Q: What does r2SCAN+rVV10 give for a surface Cu atom (bonded to 6 Cu, and to 2 O of the adsorbate; 1.0 Å above the adsorbate-free surface's top heavy atom) beside the adsorbed product of the step O2 → O* + O* (O2 dissociates at its O-O bond) on bare Cu(111) (coverage 1.14 per nm²) (remark: the product may have lower forms)?
A: The shortest bond length Cu-Cu is 2.70 Å, the longest bond length Cu-Cu is 2.80 Å, the shortest bond length Cu-O (to the adsorbate) is 1.80 Å and the longest bond length Cu-O (to the adsorbate) is 1.81 Å.